Computed values

| Compound | Symmetry | System | Method | Calculated Eg [eV] |
|---|---|---|---|---|
| TlIrS2 | P63/mmc | - | WC | 0.00 |
| MgMnO2 | P21/m | +1.5% shear strain between [100] and [010] | mBJ | 3.10 |
| ZrSnSSe3 | - | atomically thin sheet, uniaxial strain of +2% in the sheet plane, transverse to the shortest primitive vector | LDA | 0.00 |
| rhombohedral double perovskite Ba2BiSbO6 | - | -1% (0001) biaxial strain | QSGW | 3.80 |
| Li2ZnSiSe2Te2 | C2 | - | HSE | 2.32 |
| La3Cu3Bi4 | I-43d | - | HSE | 0.54 |
| Li2CaGe | Fm-3m | - | LDA | 0.00 |
| Cs2CdClI3 | Immm | - | GGA-PBEsol | 1.90 |
| Cs2Au2HfSe4 | C222 | - | GGA-PBEsol | 1.06 |
| CrCo2 | Cmcm | -2% biaxial strain in the (001) plane | GGA-PBEsol | 0.00 |
| Zr2CoSi3 | P6_3/mmc | - | HSE | 0.00 |
| Ti3Pt2NiSi3 | Cm | - | revTPSS | 0.97 |
| Rh4NiPt5 | P3m1 | - | HSE | 0.00 |
| CsPrCdSe3 | Cmcm | -3% (001) biaxial strain | GGA-PBEsol | 0.00 |
| ordered Cs0.75Na0.25Te | Immm | [001] axis strained uniaxially by +1.6% | LAK | 0.75 |
| LiHg2GaSe4 | I-4 | - | HSE | 1.49 |